Simulation summary

## Ta3Zn [Pm-3n]
DFT-HSE06 results
remark: doubtful
density of states within about 0.2 eV of the Fermi energy: 0.755 states/eV per atom

## Re3Ir [No. 221], with the lattice vectors of Mn3Ir
BEEF-vdW results
density of states within about 0.2 eV of the Fermi energy: 0.612 states/eV per atom
average Fermi velocity: 6.663 10⁵ m/s
G_Hill: 375.9 GPa
VRH Young's modulus: 986.4 GPa
elastic stiffness coefficient c11: 1171 GPa
elastic stiffness coefficient c12: 726.4 GPa

## Y2NiZn [No. 11], +0.8% [001] uniaxial strain
DFT-PBEsol results
density of states within about 0.2 eV of the Fermi energy: 0.852 states/eV per atom
total energy per atom referenced to zero strain: 0.084 meV/atom
σ_uniaxial (tensile > 0): 0.203 GPa

## Zn2Sn2BiAsSb2 [No. 1], +2.4% [001] uniaxial strain
OFR2 results
density of states within about 0.2 eV of the Fermi energy: 0.032 states/eV per atom

## Mg4PdHg2 [No. 166]
DFT-HSE06 results
density of states within about 0.2 eV of the Fermi energy: 0.277 states/eV per atom

## Pd6Ga [No. 148]
DFT-PBEsol results
density of states within about 0.2 eV of the Fermi energy: 0.913 states/eV per atom

## Nb2Se [No. 129], (001) biaxial strain, ε_∥ = +2%, ε_⊥ = 0
HSE06+D3(BJ) results
density of states within about 0.2 eV of the Fermi energy: 0.418 states/eV per atom
total energy per atom referenced to zero strain: 17.77 meV/atom
average in-plane stress (tensile positive): 8.163 GPa

## TaV6 [I4/mmm], on the lattice of TaNb6
DFT-PBEsol results
density of states within about 0.2 eV of the Fermi energy: 2.215 states/eV per atom
G_Hill: 15.90 GPa
VRH Young's modulus: 43.84 GPa
elastic stiffness coefficient c11: 101.9 GPa
elastic stiffness coefficient c12: 37.54 GPa
elastic stiffness coefficient c13: 40.58 GPa

## CuCo5 [No. 65], +2.25% biaxial strain parallel to (100)
optB88-vdW results
density of states within about 0.2 eV of the Fermi energy: 1.084 states/eV per atom
spin polarization ratio near the Fermi energy: -69.77 %
maximum spin magnetic moment on a single atom: 1.667 Bohr magnetons

## TiPtNiZn [No. 119]
BEEF-vdW results
density of states within about 0.2 eV of the Fermi energy: 0.660 states/eV per atom
average Fermi velocity: 1.616 10⁵ m/s

## SiTe2 [No. 140], under an applied pressure of 1.5 GPa
DFT-r2SCAN results
density of states within about 0.2 eV of the Fermi energy: 0.291 states/eV per atom

## Au3InBi [No. 156], +3% biaxial strain parallel to (0001)
DFT (LDA) results
density of states within about 0.2 eV of the Fermi energy: 0.353 states/eV per atom